Calculated properties

According to transition-state theory on RPBE, a lone Ru adatom on a coherently strained 2 ML Ru overlayer on Cu(111) (remark: not checked against measurements; the adatom is partly embedded, or the surface buckles under it; probably depends on the cell's size; functionals disagree on its spin; the added element's arrangement is assumed; the prefactor is assumed, and may be tenfold off) has a jump rate per path along the easiest diffusion direction at 25 °C of 1.1e-10 s⁻¹, a jump rate per path along the easiest diffusion direction at 100 °C of 5.3e-06 s⁻¹, a jump rate per path along the easiest diffusion direction at 250 °C of 1.2 s⁻¹ and a jump rate per path along the easiest diffusion direction at 400 °C of 1200 s⁻¹. At the transition-state theory on RPBE with r2SCAN+rVV10's prefactor level, a single Mo adatom on one layer of pseudomorphic Pt on Ru(0001) (remark: not checked against measurements; the added element's arrangement is assumed; only a scale, as the barrier is under 3 kT) shows a jump rate per path along the easiest diffusion direction at 400 °C of 1.7e+11 s⁻¹. According to transition-state theory on HSE06//r2SCAN+rVV10, a single Ge adatom on H-terminated Si(111) (one H per surface Si atom) (remark: the same calculation in r2SCAN+rVV10 missed its lab check on barriers; it has partly or wholly broken a bond of the surface; the prefactor is assumed, and may be tenfold off) has a jump rate per path along the easiest diffusion direction at 25 °C of 3.6e-07 s⁻¹, a jump rate per path along the easiest diffusion direction at 100 °C of 0.0033 s⁻¹, a jump rate per path along the easiest diffusion direction at 250 °C of 120 s⁻¹ and a jump rate per path along the easiest diffusion direction at 400 °C of 42000 s⁻¹. According to transition-state theory on RPBE with r2SCAN+rVV10's prefactor, a single Mo self-adatom on Mo(110) under 1.5% biaxial compression (remark: not checked against measurements) has a jump rate per path along the easiest diffusion direction at 25 °C of 750 s⁻¹, a jump rate per path along the easiest diffusion direction at 100 °C of 59000 s⁻¹, a jump rate per path along the easiest diffusion direction at 250 °C of 8.5e+06 s⁻¹ and a jump rate per path along the easiest diffusion direction at 400 °C of 1.3e+08 s⁻¹. At the transition-state theory on PBEsol level, a single Rh adatom on a pseudomorphic two-layer Cu film on Rh(111) (remark: not checked against measurements; the added element's arrangement is assumed; the prefactor is assumed, and may be tenfold off) shows a jump rate per path along the easiest diffusion direction at 25 °C of 8.3e+10 s⁻¹ and a jump rate per path along the easiest diffusion direction at 100 °C of 2.5e+11 s⁻¹. According to transition-state theory on rev-vdW-DF2 with r2SCAN+rVV10's prefactor, an individual Ti adatom on monolayer graphene (remark: the same calculation in r2SCAN+rVV10 missed its lab check on barriers) has a jump rate per path along the easiest diffusion direction at 25 °C of 88000 s⁻¹, a jump rate per path along the easiest diffusion direction at 100 °C of 3.9e+06 s⁻¹, a jump rate per path along the easiest diffusion direction at 250 °C of 2.9e+08 s⁻¹ and a jump rate per path along the easiest diffusion direction at 400 °C of 3.2e+09 s⁻¹. At the transition-state theory on RPBE with PBEsol's prefactor level, a single Cu adatom on the W(211) surface (remark: the same calculation in r2SCAN+rVV10 missed its lab check on barriers) shows a jump rate per path along the easiest diffusion direction at 25 °C of 2.2e+07 s⁻¹, a jump rate per path along the easiest diffusion direction at 100 °C of 2.2e+08 s⁻¹, a jump rate per path along the easiest diffusion direction at 250 °C of 3.1e+09 s⁻¹ and a jump rate per path along the easiest diffusion direction at 400 °C of 1.4e+10 s⁻¹. At the transition-state theory on RPBE level, an isolated Ru adatom on one pseudomorphic Ru layer grown on Ta(110) (remark: not checked against measurements; the adatom is partly embedded, or the surface buckles under it; the clean slab's structure differs between functionals; the added element's arrangement is assumed; the prefactor is assumed, and may be tenfold off) shows a jump rate per path along the easiest diffusion direction at 25 °C of 200000 s⁻¹, a jump rate per path along the easiest diffusion direction at 100 °C of 8.1e+06 s⁻¹, a jump rate per path along the easiest diffusion direction at 250 °C of 5.9e+08 s⁻¹ and a jump rate per path along the easiest diffusion direction at 400 °C of 6.8e+09 s⁻¹. According to transition-state theory on RPBE with r2SCAN+rVV10's prefactor, a single Cl adatom on clean NiSi(010) (Pnma setting with b as the shortest axis) (remark: the same calculation in r2SCAN+rVV10 missed its lab check on barriers; probably depends on the cell's size; the thin slab distorts; the surface is metastable, as it has a lower form) has a jump rate per path along the easiest diffusion direction at 25 °C of 73000 s⁻¹, a jump rate per path along the easiest diffusion direction at 100 °C of 2.5e+06 s⁻¹, a jump rate per path along the easiest diffusion direction at 250 °C of 1.4e+08 s⁻¹ and a jump rate per path along the easiest diffusion direction at 400 °C of 1.3e+09 s⁻¹. At the transition-state theory on r2SCAN+rVV10 level, a single adsorbed Ir atom on Ir(111) with N coadsorbed at 0.25 ML (remark: not checked against measurements; the search for paths was incomplete; a lower route may have been missed; the added element's arrangement is assumed) shows a jump rate per path along the easiest diffusion direction at 25 °C of 0.0031 s⁻¹, a jump rate per path along the easiest diffusion direction at 100 °C of 3.3 s⁻¹, a jump rate per path along the easiest diffusion direction at 250 °C of 9200 s⁻¹ and a jump rate per path along the easiest diffusion direction at 400 °C of 750000 s⁻¹.